1. V_O in a-InGaZnO4 (cooling rate 3 K/ps): DFT (r2SCAN) (remark: a learned potential made the glass; not checked against measurements) inter-site standard deviation of the lowest single-step vacancy migration energy, charge +2 0.38 eV